Calculations on Pb4 S1 Sn1 Te4 in R3m, rhombohedral with revTPSS (remark: doubtful: it includes the strain energy of another functional's geometry) yield a heat of formation of -0.40 eV/atom. With PET-OMat-S (machine-learned potential), we obtain for Bi1 Ga1 Pb6 in R3̄m, rhombohedral a heat of formation of 0.07 eV/atom. Calculations on C2 Hf1 Si1 in R3m, rhombohedral with PBEsol (remark: doubtful: it includes the strain energy of another functional's geometry) yield a heat of formation of 0.01 eV/atom. Calculations on Na2CaH2Cl2 in P4/mmm with PET-MAD-S 1.6+D3(BJ) (machine-learned potential) yield a heat of formation of -1.31 eV/atom. With PET-OMAD-S (machine-learned potential), we obtain for W4Ti in R-3m a heat of formation of -0.09 eV/atom. With MACE-MPA-0 (machine-learned potential), we obtain for La2 Mg1 O4 in I4/mmm, tetragonal a heat of formation of -3.31 eV/atom. With r2SCAN, we obtain for Si2 Ta1 Ti1 in Pmm2, orthorhombic a heat of formation of -0.36 eV/atom. Calculations on Au1 Ge2 Sb1 Te5 in P3m1, trigonal with optB88-vdW (remark: doubtful: it includes the strain energy of another functional's geometry) yield a heat of formation of 0.01 eV/atom. Calculations on LiSb2 in Cmcm with PET-MAD-S 1.6 (machine-learned potential) yield a heat of formation of -0.21 eV/atom. Experiment gives CdSnP2 (I-42d) a formation enthalpy of -89.8 kJ/mol. With r2SCAN, we obtain for chalcopyrite cadmium tin phosphide (remark: doubtful: it includes the strain energy of another functional's geometry) a heat of formation of -0.17 eV/atom. Calculations on ZrTiCu2 in Amm2 with PET-OMAD-S (machine-learned potential) yield a heat of formation of -0.08 eV/atom. Calculations on Dy11V4Hg9 in Cmmm with PBE yield a heat of formation of -0.17 eV/atom. Calculations on Cl1 N1 V1 in Cmmm, orthorhombic with LDA (remark: doubtful: it includes the strain energy of another functional's geometry) yield a heat of formation of -1.19 eV/atom. With PBEsol, we obtain for N3 Ti2 W1 in P3̄m1, trigonal a heat of formation of -1.35 eV/atom. With RPBE, we obtain for ordered BaHf₀.₅Ti₀.₅O₃ in Fm3̄m, cubic (remark: doubtful: it includes the strain energy of another functional's geometry) a heat of formation of -2.98 eV/atom. Calculations on ordered Sr₀.₅Ca₀.₅Zr₀.₅Ti₀.₅O₃ in P4₂/m, tetragonal with PBE yield a heat of formation of -3.19 eV/atom. Calculations on Al6 C10 Hf3 Ta3 in P3̄m1, trigonal with PBEsol yield a heat of formation of -0.46 eV/atom. Calculations on C7 Si6 Sn1 in R3m, rhombohedral with r2SCAN (remark: doubtful: it includes the strain energy of another functional's geometry) yield a heat of formation of -0.11 eV/atom. With PBE, we obtain for Bi1 Na1 Se2 in Imma, orthorhombic a heat of formation of -0.67 eV/atom. Calculations on C4 Hf5 Ta1 in P3̄m1, trigonal with r2SCAN (remark: doubtful: it includes the strain energy of another functional's geometry) yield a heat of formation of -0.81 eV/atom. Calculations on HgBe4Te5 in I-4 with r2SCAN yield a heat of formation of -0.39 eV/atom. Calculations on Bi4NO4I in C2/m with MACE-MPA-0 (machine-learned potential) yield a heat of formation of -0.77 eV/atom. Calculations on O5 Re1 Y2 in P4/n, tetragonal with r²SCAN+D3(BJ) yield a heat of formation of -3.13 eV/atom. Calculations on Ni2 Pt1 Ru1 Si4 in Pm, monoclinic with LDA (remark: doubtful: it includes the strain energy of another functional's geometry) yield a heat of formation of -0.64 eV/atom.